Calculated properties

Calculations on Be₄CsAs₃ (space group P4/mmm) with mBJ yield an electron effective mass of 0.39 mₑ.
Calculations on GaInKNaF₆ (space group F-43m) (strained +3% in shear between [001] and [110]) with HSE06 yield an average nearest-neighbor distance of 2.142 Å, a shortest Ga–X distance (X in the first shell) of 1.902 Å and a longest Ga bond length in the first coordination shell of 1.907 Å.
With PBEsol, we obtain for In₂Au₂ZrScMg₂ (space group P-4m2) a density of states within about 0.2 eV of the Fermi energy of 0.353 states/eV per atom, a Hill-averaged shear modulus GH of 30.76 GPa, a modulus of elasticity (Hill average) of 83.01 GPa, an elastic stiffness coefficient c11 of 149.4 GPa, an elastic stiffness coefficient c12 of 48.43 GPa and an elastic stiffness coefficient c13 of 77.44 GPa.
Calculations on CdI2-type VI2 (space group P-3m1) (-3% uniaxial strain along [1-100]) with LDA yield a mean atomic volume of 29.5 A^3/atom.
Calculations on SnZr₂Se₅Te (space group Cm) with r²SCAN+D3(BJ) yield a mean atomic volume of 27.3 A^3/atom.
Calculations on Ag₃Au₄ (space group I4/mmm) with HISS yield a density of states within about 0.2 eV of the Fermi energy of 0.241 states/eV per atom.
With HSE03, we obtain for Ta₄Ti₄SiGe₃ (space group Amm2) (ε_biax = +2.4% in the (100) plane) a calculated bandgap energy of 0.00 eV.
With r²SCAN+SOC, we obtain for Hf3Sc5In (space group Imm2) (remark: doubtful: it includes the strain energy of another functional's geometry) an E_form of -0.04 eV per atom.
Calculations on MoMnN₂ (space group P6₃/mmc) with SevenNet-0 (machine-learned potential) (remark: not the ground state; without LO-TO splitting) yield an ω_max(Γ) of 600 cm⁻¹.
Calculations on YAuZnIn (space group F-43m) with PET-OMAD-S (machine-learned potential) yield a Hill-averaged shear modulus GH of 22.54 GPa, a modulus of elasticity (Hill average) of 62.08 GPa, an elastic stiffness coefficient c11 of 100.8 GPa, an elastic stiffness coefficient c12 of 76.00 GPa, an elastic stiffness coefficient c44 of 33.60 GPa and a ν (Hill average) of 0.377.
With GFN1-xTB (tight binding), we obtain for AlGa₃NAs₃ (space group Cm) a minimum optical phonon frequency ω_min at the Γ point (imaginary modes negative) of 45.70 cm⁻¹.
Calculations on SnInF₅ (space group Immm) (ε_biax = -0.75% in the (001) plane) with AM05 yield a mean atomic volume of 20.5 A^3/atom.